First-principles data

crystal; symmetry; case; method; remark; result
Ba2RuZnO6; Fm-3m; +2% uniaxial strain along [111]; DFT-r2SCAN; not the ground state; "N(E) within ~0.2 eV of EF 0.504 states/eV per atom; spin polarisation in the vicinity of the Fermi level 100 %; largest local magnetic moment (spin contribution) 1.194 μ_B; strain energy 3.299 meV atom⁻¹; σ_uniaxial (tensile > 0) 3.995 GPa"
NiAs-type AlP; P6₃/mmc; at p = 8 GPa; OFR2; -; N(E) within ~0.2 eV of EF 0.138 states/eV per atom